{"compound": "ordered In₀.₅Ga₀.₅S₀.₅Se₀.₅", "space_group": "P-6m2", "system": "-2% biaxial strain in the (0001) plane", "method": "PBE+D3(BJ)", "strain component in the direction normal to (0001) [%]": 1.258}
{"compound": "VW₃S₅Se₃", "space_group": "P3m1", "system": "+3% biaxial strain in the (0001) plane", "method": "rev-vdW-DF2", "strain component in the direction normal to (0001) [%]": -1.283}
{"compound": "InAg₄", "space_group": "P-6m2", "system": "+1.2% biaxial strain in the (0001) plane", "method": "DFT (PBEsol)", "strain component in the direction normal to (0001) [%]": -1.027}
{"compound": "Ni₂CoSi₆", "space_group": "P-3m1", "system": "-3% biaxial strain in the (0001) plane", "method": "DFT (PBEsol)", "strain component in the direction normal to (0001) [%]": 1.819}
{"compound": "ordered Sn₀.₅Ge₀.₁₂₅Si₀.₃₇₅", "space_group": "R3m", "system": "+1% biaxial strain in the (0001) plane", "method": "DFT (PBEsol)", "strain component in the direction normal to (0001) [%]": -0.597}
{"compound": "HgPbTe₂", "space_group": "R3m", "system": "+1.2% biaxial strain in the (0001) plane", "method": "r²SCAN+D3(BJ)", "strain component in the direction normal to (0001) [%]": -1.133}
{"compound": "beta-Si3N4", "space_group": "P63/m", "system": "+2.4% biaxial strain in the (0001) plane", "method": "DFT (PBEsol)", "strain component in the direction normal to (0001) [%]": -0.882}
{"compound": "MgCd3Zn2Te6", "space_group": "P3m1", "system": "-1% biaxial strain in the (0001) plane", "method": "DFT (PBEsol)", "strain component in the direction normal to (0001) [%]": 0.695}
{"compound": "GeBiSb3Te7", "space_group": "P3m1", "system": "-2.4% biaxial strain in the (0001) plane", "method": "rev-vdW-DF2", "strain component in the direction normal to (0001) [%]": 2.729}
{"compound": "CrTi₄C₅", "space_group": "R-3m", "system": "-1.5% biaxial strain in the (0001) plane", "method": "DFT (PBE)", "strain component in the direction normal to (0001) [%]": 0.879}
{"compound": "In2SSe2", "space_group": "P-3m1", "system": "-1% biaxial strain in the (0001) plane", "method": "r²SCAN+D3(BJ)", "strain component in the direction normal to (0001) [%]": 0.666}
{"compound": "PbAg₂AsI", "space_group": "P3m1", "system": "-1.5% biaxial strain in the (0001) plane", "method": "DFT (PBEsol)", "strain component in the direction normal to (0001) [%]": 1.738}
{"compound": "Cd₂AsCl", "space_group": "P3m1", "system": "+2.4% biaxial strain in the (0001) plane", "method": "DFT (PBE)", "strain component in the direction normal to (0001) [%]": -2.476}
{"compound": "RuZrN₂", "space_group": "R-3m", "system": "-1% biaxial strain in the (0001) plane", "method": "DFT (PBE)", "strain component in the direction normal to (0001) [%]": 0.809}
{"compound": "Hf3Zr2Se10", "space_group": "P-3m1", "system": "-0.5% biaxial strain in the (0001) plane", "method": "PBE+D3(BJ)", "strain component in the direction normal to (0001) [%]": 0.188}
{"compound": "WMo2N3", "space_group": "P-3m1", "system": "-0.8% biaxial strain in the (0001) plane", "method": "DFT (PBEsol)", "strain component in the direction normal to (0001) [%]": 0.522}
{"compound": "wurtzite magnesium telluride", "system": "+2.4% biaxial strain in the (0001) plane", "method": "DFT (PBEsol)", "strain component in the direction normal to (0001) [%]": -2.288}
{"compound": "vanadium(IV) selenide (VSe₂)", "space_group": "P-3m1", "system": "+1.5% biaxial strain in the (0001) plane", "method": "PBE+D3(BJ)", "strain component in the direction normal to (0001) [%]": -1.311}
{"compound": "GeBi₂Te₄", "space_group": "R3m", "system": "+3% biaxial strain in the (0001) plane", "method": "rVV10", "strain component in the direction normal to (0001) [%]": -3.179}
{"compound": "WMoAl10", "space_group": "P312", "system": "+2% biaxial strain in the (0001) plane", "method": "DFT (PBE)", "strain component in the direction normal to (0001) [%]": -0.850}
{"compound": "sodium niobium oxide (NaNbO₃)", "space_group": "R3m", "system": "+0.8% biaxial strain in the (0001) plane", "method": "r2SCAN meta-GGA", "strain component in the direction normal to (0001) [%]": -0.675}
{"compound": "RuBiO₃", "space_group": "R3c", "system": "+1% biaxial strain in the (0001) plane", "method": "DFT (PBE)", "strain component in the direction normal to (0001) [%]": -1.282}
{"compound": "RbLaF4", "space_group": "R-3m", "system": "-0.8% biaxial strain in the (0001) plane", "method": "DFT-LDA", "strain component in the direction normal to (0001) [%]": 0.730}
{"compound": "WNbSe₃Te", "space_group": "P3m1", "system": "+1% biaxial strain in the (0001) plane", "method": "rev-vdW-DF2", "strain component in the direction normal to (0001) [%]": -0.485}
{"compound": "ScInO3", "space_group": "R3c", "system": "+2.4% biaxial strain in the (0001) plane", "method": "DFT (PBEsol)", "strain component in the direction normal to (0001) [%]": -2.383}
{"compound": "ordered In₀.₆Ga₀.₄P", "space_group": "R3m", "system": "-3% biaxial strain in the (0001) plane", "method": "DFT (PBEsol)", "strain component in the direction normal to (0001) [%]": 1.701}
{"compound": "ScGe₂SbTe₅", "space_group": "P3m1", "system": "+0.75% biaxial strain in the (0001) plane", "method": "rev-vdW-DF2", "strain component in the direction normal to (0001) [%]": -0.620}
{"compound": "delta-molybdenum mononitride", "space_group": "P6₃mc", "system": "-1.2% biaxial strain in the (0001) plane", "method": "DFT (PBE)", "strain component in the direction normal to (0001) [%]": 0.723}
{"compound": "ordered In₀.₅GaAl₀.₅O₃", "space_group": "R3", "system": "+2% biaxial strain in the (0001) plane", "method": "DFT (PBE)", "strain component in the direction normal to (0001) [%]": -1.348}
{"compound": "Sc₂Ge₂Te₅", "space_group": "P-3m1", "system": "-1.6% biaxial strain in the (0001) plane", "method": "rev-vdW-DF2", "strain component in the direction normal to (0001) [%]": 1.120}
{"compound": "ordered ZnS₀.₆Se₀.₂Te₀.₂", "space_group": "R3m", "system": "-2.4% biaxial strain in the (0001) plane", "method": "DFT (PBE)", "strain component in the direction normal to (0001) [%]": 1.452}
{"compound": "SiC2", "space_group": "P-3m1", "system": "+1% biaxial strain in the (0001) plane", "method": "DFT (PBEsol)", "strain component in the direction normal to (0001) [%]": -0.243}